Simulation summary

cubic Ca6Cu16Al7 (space group Fm-3m) was studied in DFT-r2SCAN, where its theoretical density equals 5.09 g cm⁻³, its atomisation energy per atom equals 3.69 eV per atom and its Fermi-level density of states equals 0.41 per eV per atom.

Within DFT-r2SCAN, orthorhombic LiSr2PdH5 (space group Pmmm) is found to have a theoretical density of 4.33 g cm⁻³, a formation energy ΔE_cp relative to the most competing phases of 37 meV/atom, an atomisation energy per atom of 2.90 eV per atom and a Fermi-level density of states of 0.21 per eV per atom.

Ba2MnNbO6 (space group I4/mmm) was studied in DFT-r2SCAN, where its theoretical density equals 6.41 g cm⁻³, its formation energy ΔE_cp relative to the most competing phases equals 3 meV/atom and its atomisation energy per atom equals 6.03 eV per atom.

hexagonal SrBeSi (space group P63/mmc) was studied in DFT-r2SCAN, where its theoretical density equals 3.19 g cm⁻³, its formation energy ΔE_cp relative to the most competing phases equals 42 meV/atom, its atomisation energy per atom equals 3.75 eV per atom and its Fermi-level density of states equals 0.21 per eV per atom.

orthorhombic W3B2 (space group Cmmm) (spin polarisation off) was studied in DFT-r2SCAN, where its theoretical density equals 16.53 g cm⁻³ and its Fermi-level density of states equals 0.395 per eV per atom.

wurtzite GaAs (space group P63mc) was studied in DFT-r2SCAN, where its theoretical density equals 5.28 g cm⁻³, its formation energy ΔE_cp relative to the most competing phases equals 11 meV/atom and its atomisation energy per atom equals 3.30 eV per atom. Experimentally, GaAs (F-43m) has a cohesive energy of 146 kcal/mol. Experimentally, GaAs (zincblende, F-43m) has a density of 5.317 g/cm³.

Within DFT-r2SCAN, EuCo2GeSi (space group I4mm) is found to have a theoretical density of 7.76 g cm⁻³, a formation energy ΔE_cp relative to the most competing phases of 13 meV/atom, an atomisation energy per atom of 4.54 eV per atom and a Fermi-level density of states of 0.59 per eV per atom.

tetragonal AcPt2Si2 (space group I4/mmm) was studied in DFT-r2SCAN, where its theoretical density equals 11.41 g cm⁻³, its atomisation energy per atom equals 5.93 eV per atom and its Fermi-level density of states equals 0.369 per eV per atom.

AcRuSi3 (space group I4mm) was studied in DFT-r2SCAN, where its theoretical density equals 7.19 g cm⁻³, its atomisation energy per atom equals 5.41 eV per atom and its Fermi-level density of states equals 0.378 per eV per atom.

Within r2SCAN+rVV10, orthorhombic Cs3ScAs2 (space group Ibam) is found to have a theoretical density of 4.15 g cm⁻³, a formation energy ΔE_cp relative to the most competing phases of -25 meV/atom and an atomisation energy per atom of 2.98 eV per atom.

rhombohedral PbTi(BO3)2 (space group R-3) was studied in r2SCAN+rVV10, where its theoretical density equals 5.49 g cm⁻³, its formation energy ΔE_cp relative to the most competing phases equals 26 meV/atom and its atomisation energy per atom equals 6.39 eV per atom.

Within DFT-r2SCAN, tetragonal Mg2TiNi2 (space group I4/mmm) is found to have a theoretical density of 4.58 g cm⁻³, a formation energy ΔE_cp relative to the most competing phases of 22 meV/atom, an atomisation energy per atom of 3.75 eV per atom and a Fermi-level density of states of 0.58 per eV per atom.